DFT results

* bare Mo(110), C atom (bonded to 2 C and Si, and to Mo of the surface) of intact adsorbed SiPh(OMe)3, coverage 0.65 per nm²: r²SCAN+rVV10 bond length C-C 1.47 Å, bond length C-Si 1.80 Å, bond length C-Mo (to the surface) 2.17 Å, height above the adsorbate-free surface's top heavy atom 2.3 Å
* h-BN, defect pair of B-site C and N-site C, experimental lattice parameters, q = 0, point group C_2v: PBEsol bond length C-C (at the defect) 1.377 Å
* 4H-SiC, defect pair of a C antisite on the Si site and a Si vacancy, polytype 4H, total charge Q = -2, local symmetry Cs: PBEsol at r²SCAN's lattice (remark: the ground state's spin is unsure; further local modes may be missing) bond length C-C (the shortest at the defect) 1.559 Å